DFT results

We ran r²SCAN+D4 on AlOCl (Pmmn) (orbitals: Al Cl O) and found that its share of O p at the bottom of a free layer's empty states is 0.0 %.